The (11-20) surface of LiBa2AgP2 in P-6m2 (4.4 Å film) was studied in HSE06 hybrid DFT, where its surface formation energy equals 0.6 J/m^2.
Within r2SCAN meta-GGA, the (100) surface plane of tetragonal BaRhIrSn2 in P4/nmm, no. 129 (film thickness 4.6 Å) is found to have a surface formation energy of 0.8 J/m^2.
The (100) surface plane of tetragonal SrCu2SiS4 in I-42m, no. 121 (film thickness 9.2 Å) was studied in GGA-PBEsol, where its surface formation energy equals 0.4 J/m^2.
The (11-20) surface of AgTlO2 in R-3m (12.0 Å film) was studied in HSE03 (remark: doubtful: it includes the strain energy of another functional's geometry), where its surface formation energy equals 0.5 J/m^2.